First-principles data

According to rev-vdW-DF2, Ru(Me-amd)2 adsorbed on Ru(10-11) (Me-amd: N,N'-dimethylacetamidinate) has a net Bader charge on the adsorbate of -0.76 e, a work function change on adsorption (one adsorbate per 1.59 nm²) of -1.35 eV and a highest harmonic wavenumber of the adsorbate of 3035 cm-1.